| Formula | Case | Functional | Minimum Si–Si bond length [Å] | Longest Si–Si bond [Å] | Si–C(ads) bond length [Å] |
|---|---|---|---|---|---|
| clean Si(100)-p(2×2) with buckled dimers | surface Si atom (bonded to 3 Si, and to C of the adsorbate; 0.4 Å below the adsorbate-free surface's top heavy atom) beside intact adsorbed acetic acid, adsorption density 0.85 nm⁻² | r2SCAN+rVV10 | 2.33 | 2.34 | 2.03 |